{"formula": "GeZr2SiO8", "sg": "Imm2", "xc": "r2SCANh", "remark": "doubtful: it includes the strain energy of another functional's geometry", "energy relative to the Cmm2 order with 60% unlike pairs [meV/atom]": 6.143}